At the r2SCAN level, CsPbBr3 in #140 (+1.6% biaxial strain parallel to (110)) shows a strain energy per atom of 3.066 meV/atom and a mean in-plane normal stress in the tension-positive convention of 0.731 GPa. According to PBEsol+D3(BJ), AlBP2 in #156 (-1% uniaxial deformation along [11-20]) has a strain energy per atom of 1.003 meV/atom and a longitudinal stress in uniaxial tension (+) or compression (−) of -1.973 GPa. At the r2SCAN level, zinc-blende GaN in F-43m (+2% biaxial strain in the (110) plane) shows a strain energy per atom of 11.71 meV/atom and a mean in-plane normal stress in the tension-positive convention of 8.097 GPa. At the PET-OMAD-S (machine-learned potential) level, rocksalt KF (+1.6% biaxial strain parallel to (111)) shows a strain energy per atom of 1.515 meV/atom and a mean in-plane normal stress in the tension-positive convention of 0.792 GPa. According to PET-OMAD-S (machine-learned potential), ZnTe in F-43m (+2.25% biaxial strain in the (111) plane, other dimensions held) has a strain energy per atom of 9.899 meV/atom and a mean in-plane normal stress in the tension-positive convention of 2.377 GPa. At the HISS level, Sn5SSe3Te in #160 (-0.75% uniaxial deformation along [0001]) shows a strain energy per atom of 0.231 meV/atom and a longitudinal stress in uniaxial tension (+) or compression (−) of -0.182 GPa. At the PBEsol level, ScGaAl2N4 in #156 (-1.5% uniaxial deformation along [0001]) shows a strain energy per atom of 1.982 meV/atom and a longitudinal stress in uniaxial tension (+) or compression (−) of -3.383 GPa. At the SevenNet-l3i5 (machine-learned potential) level, MnPtNi4 in #65 (+1.5% uniaxial deformation along [100]) shows a strain energy per atom of 1.123 meV/atom and a longitudinal stress in uniaxial tension (+) or compression (−) of 2.046 GPa. At the HSE06+D3(BJ) level, Hf2SnPtSe8 in #10 (-2.4% uniaxial deformation along [100]) shows a strain energy per atom of 3.510 meV/atom and a longitudinal stress in uniaxial tension (+) or compression (−) of -2.084 GPa. According to MACE-MPA-0 (machine-learned potential), ZnPbF6 in #148 (uniaxial [1-100] strain of +3%, laterally clamped) has a strain energy per atom of 2.703 meV/atom and a longitudinal stress in uniaxial tension (+) or compression (−) of 1.849 GPa. According to MEAM (force field), 2H-AlN (-2.4% biaxial strain parallel to (11-20)) has a strain energy per atom of 6.885 meV/atom and a mean in-plane normal stress in the tension-positive convention of -3.916 GPa. According to r2SCAN, CsNaOsO4 in #82 (-1% biaxial strain parallel to (100)) has a strain energy per atom of 0.468 meV/atom and a mean in-plane normal stress in the tension-positive convention of -0.323 GPa. At the PET-MAD-S 1.6+D3(BJ) (machine-learned potential) level, Sb2S2Se in R-3m (-2.25% biaxial strain in the (0001) plane) shows a strain energy per atom of 6.160 meV/atom and a mean in-plane normal stress in the tension-positive convention of -1.794 GPa. According to PET-MAD-S 1.6 (machine-learned potential), TiSi4C5 in I-4 (+1.2% biaxial strain in the (001) plane) has a strain energy per atom of 3.077 meV/atom and a mean in-plane normal stress in the tension-positive convention of 3.814 GPa. According to AM05, antiperovskite Sr3NSb (-1% biaxial strain parallel to (001)) has a strain energy per atom of 2.197 meV/atom and a mean in-plane normal stress in the tension-positive convention of -1.258 GPa. At the MACE-MPA-0 (machine-learned potential) level, pyrochlore Lu2V2O7 (+1.2% uniaxial deformation along [110]) shows a strain energy per atom of 1.072 meV/atom and a longitudinal stress in uniaxial tension (+) or compression (−) of 2.543 GPa. According to PBEsol, In3GaN4 in #121 (+3% biaxial strain parallel to (001)) has a strain energy per atom of 11.44 meV/atom and a mean in-plane normal stress in the tension-positive convention of 4.152 GPa. According to LDA, Cs2TlVSe4 in #121 (-0.75% uniaxial deformation along [110]) has a strain energy per atom of 0.010 meV/atom and a longitudinal stress in uniaxial tension (+) or compression (−) of -0.004 GPa. At the SevenNet-l3i5 (machine-learned potential) level, CsKBe2Br6 in #8 ((100) biaxial strain, ε∥ = +1.5%, ε⊥ = 0) shows a strain energy per atom of 1.094 meV/atom and a mean in-plane normal stress in the tension-positive convention of 0.318 GPa. According to AM05, 4H-SiC in P63mc (+1.5% biaxial strain in the (10-10) plane) has a strain energy per atom of 7.684 meV/atom and a mean in-plane normal stress in the tension-positive convention of 7.651 GPa. According to r2SCAN+D3(BJ), AlTe in R-3m (+0.75% biaxial strain in the (0001) plane) has a strain energy per atom of 0.977 meV/atom and a mean in-plane normal stress in the tension-positive convention of 0.658 GPa. At the r2SCAN+rVV10 level, AuTlBr4 in C2/m (-0.75% biaxial strain in the (010) plane) shows a strain energy per atom of 0.404 meV/atom and a mean in-plane normal stress in the tension-positive convention of -0.269 GPa. At the r2SCAN level, clausthalite (PbSe) ([110], [001] shear strain component = +4.5%) shows a strain energy per atom of 3.405 meV/atom and a shearing stress (τ) of 0.823 GPa. At the r2SCAN level, Si6CSn2Ge3 in #5 ((001) biaxial strain, ε∥ = +1.6%, ε⊥ = 0) shows a strain energy per atom of 6.746 meV/atom and a mean in-plane normal stress in the tension-positive convention of 3.147 GPa.